DFT results

1. MgHgCd2Se4 (space group I-42m), Li on Mg's site, in the growth that favours it most: r²SCAN+rVV10 with HSE06 band edges formation energy with Fermi level at valence band top (charge +1) 0.54 eV, formation energy with Fermi level at valence band top (charge -1) 1.20 eV
2. akimotoite (MgSiO<sub>3</sub>) (space group R-3, #148), Cl<sub>O</sub> center, in the growth that favours it most: r²SCAN with HSE06 band edges (remark: further charges may be stable) formation energy with Fermi level at valence band top (charge +1) -0.56 eV, formation energy with Fermi level at valence band top (charge -1) 14.84 eV
3. ZB InAs, Se<sub>As</sub> center, in the growth that favours it most: r²SCAN+rVV10 with HSE06 band edges (remark: further charges may be stable) formation energy with Fermi level at valence band top (charge +1) -0.48 eV, formation energy with Fermi level at valence band top (charge 0) -0.05 eV
4. mercury zinc sulfide (Hg<sub>2</sub>ZnS<sub>3</sub>) (space group Cmc2<sub>1</sub>, #36), Vac<sub>Zn</sub> center, in the growth that favours it most: r²SCAN with HSE06 band edges (remark: further charges may be stable) formation energy with Fermi level at valence band top (charge +4) -0.10 eV, formation energy with Fermi level at valence band top (charge +3) 0.13 eV, formation energy with Fermi level at valence band top (charge +2) 0.32 eV, formation energy with Fermi level at valence band top (charge +1) 1.12 eV, formation energy with Fermi level at valence band top (charge 0) 1.48 eV, formation energy with Fermi level at valence band top (charge -1) 2.81 eV
5. nowackiite (Zn<sub>3</sub>Cu<sub>6</sub>As<sub>4</sub>S<sub>12</sub>), As<sub>Zn</sub> center, in the growth that favours it most: r²SCAN with HSE06 band edges (remark: further charges may be stable) formation energy with Fermi level at valence band top (charge +1) 1.02 eV, formation energy with Fermi level at valence band top (charge -1) 2.30 eV
6. HgBeS2 (space group Pna21), interstitial S, in the growth that favours it most: r²SCAN with HSE06 band edges formation energy with Fermi level at valence band top (charge +2) 0.53 eV, formation energy with Fermi level at valence band top (charge +1) 1.30 eV, formation energy with Fermi level at valence band top (charge 0) 2.10 eV, formation energy with Fermi level at valence band top (charge -2) 7.30 eV
7. Ag<sub>2</sub>GeTe<sub>2</sub>S (space group Cmc2<sub>1</sub>, #36), Sr<sub>Ag</sub> center, in the growth that favours it most: r²SCAN+rVV10 with HSE06 band edges formation energy with Fermi level at valence band top (charge +1) 1.19 eV, formation energy with Fermi level at valence band top (charge 0) 1.64 eV, formation energy with Fermi level at valence band top (charge -1) 2.10 eV
8. normal spinel TiMg<sub>2</sub>O<sub>4</sub>, F<sub>O</sub> center, in the growth that favours it most: r²SCAN with HSE06 band edges formation energy with Fermi level at valence band top (charge +1) -3.40 eV, formation energy with Fermi level at valence band top (charge 0) 1.12 eV, formation energy with Fermi level at valence band top (charge -1) 6.52 eV
9. Sb<sub>2</sub>S<sub>3</sub> (space group P-1, #2), S<sub>Sb</sub> center, site 2i at 0.06 0.14 0.15, in the growth that favours it most: r²SCAN+rVV10 with HSE06 band edges (remark: further charges may be stable) formation energy with Fermi level at valence band top (charge +1) 0.48 eV, formation energy with Fermi level at valence band top (charge 0) 1.69 eV, formation energy with Fermi level at valence band top (charge -1) 2.76 eV
10. 3R-ScCuO<sub>2</sub>, Vac<sub>Sc</sub> center, in the growth that favours it most: r²SCAN with HSE06 band edges (remark: further charges may be stable) formation energy with Fermi level at valence band top (charge -2) 5.31 eV, formation energy with Fermi level at valence band top (charge -3) 6.21 eV
11. CdZnSe2 (space group Cm), Se on Cd's site, site 2a at 0 0 0, in the growth that favours it most: r²SCAN+rVV10 with HSE06 band edges formation energy with Fermi level at valence band top (charge +2) 1.03 eV, formation energy with Fermi level at valence band top (charge +1) 1.09 eV, formation energy with Fermi level at valence band top (charge 0) 1.56 eV, formation energy with Fermi level at valence band top (charge -1) 3.17 eV, formation energy with Fermi level at valence band top (charge -2) 4.86 eV
12. Cd<sub>4</sub>Te<sub>3</sub>Se (space group P-43m, #215), In<sub>Cd</sub> center, in the growth that favours it most: r²SCAN+rVV10 with HSE06 band edges formation energy with Fermi level at valence band top (charge +1) -0.85 eV, formation energy with Fermi level at valence band top (charge 0) 0.58 eV, formation energy with Fermi level at valence band top (charge -1) 2.71 eV